Computed values

According to PBEsol, monoclinic CuNiGe$_3$O$_8$ (#8) has a lowest zone-centre optic mode frequency (negative when imaginary) of 149.2 1/cm.

According to PET-MAD-S 1.6 (machine-learned potential), tetragonal GaIn$_4$P$_2$As$_3$ (#119) has a lowest zone-centre optic mode frequency (negative when imaginary) of 47.08 1/cm.

According to PET-OMat-S (machine-learned potential), HfZrSi (P4/nmm) (on the lattice of HfTiSi) has a lowest zone-centre optic mode frequency (negative when imaginary) of 101.3 1/cm.

According to rVV10, rhombohedral Sc$_4$S$_3$ (#166) has a lowest zone-centre optic mode frequency (negative when imaginary) of 93.89 1/cm.

At the HSE06 level, orthorhombic TaPt$_5$ (#65) shows a lowest zone-centre optic mode frequency (negative when imaginary) of 94.41 1/cm.

According to r2SCAN, LaTlO3 (P63/mmc) has a lowest zone-centre optic mode frequency (negative when imaginary) of -47.07 1/cm, a mean clamped-ion dielectric constant of 4.909, a direction-averaged n(0) of 2.216 and a double refraction (n$_e$ − n$_o$) of 0.002.

According to PBEsol, tetragonal TiAg$_2$In$_4$ (#123) has a lowest zone-centre optic mode frequency (negative when imaginary) of 56.38 1/cm, a basal-plane ρ$_e$-ph at 300 K of 19.20 μΩ cm, a phonon resistivity ρ$_{ph}$ parallel to c at T = 300 K of 32.78 μΩ cm, a total EPC strength λ of 0.377 and a conduction-electron mean free path at 300 K of 8.586 nm.

At the PBEsol level, tetragonal Pt$_2$AgAu$_5$ (#139) (-1% [110] uniaxial strain) shows a lowest zone-centre optic mode frequency (negative when imaginary) of 60.17 1/cm.

According to Stillinger-Weber (force field), rhombohedral CdZn$_4$SeTe$_4$ (#160) ((10$\bar{1}$0) biaxial strain, ε = -1.2%) has a lowest zone-centre optic mode frequency (negative when imaginary) of 34.05 1/cm.

At the PBEsol level, hexagonal Ru$_4$SnN$_2$O (#187) shows a lowest zone-centre optic mode frequency (negative when imaginary) of -80.84 1/cm.

According to r2SCAN, trigonal Pb$_2$SnSSe$_2$ (#164) ((10$\bar{1}$0) biaxial strain, ε = -2%) has a lowest zone-centre optic mode frequency (negative when imaginary) of -34.53 1/cm.

According to PET-OMAD-S (machine-learned potential), orthorhombic TiV$_2$C$_2$ (#71) has a lowest zone-centre optic mode frequency (negative when imaginary) of 215.2 1/cm.

According to r2SCAN, rhombohedral HgGa$_4$P$_4$Se (#160) (under biaxial strain of +1.5% in the (0001) plane, other dimensions fixed) has a lowest zone-centre optic mode frequency (negative when imaginary) of 25.05 1/cm.

According to PET-OMat-S (machine-learned potential), c-Zr$_3$N$_4$ (under biaxial strain of +2% in the (001) plane, other dimensions fixed) has a lowest zone-centre optic mode frequency (negative when imaginary) of 105.5 1/cm.

According to HSE06, cubic HfHgCu$_4$ (#216) has a lowest zone-centre optic mode frequency (negative when imaginary) of 100.2 1/cm.

According to PET-OMat-S (machine-learned potential), Al4Cu2CoIr (Cmm2, No. 35) has a lowest zone-centre optic mode frequency (negative when imaginary) of 103.6 1/cm.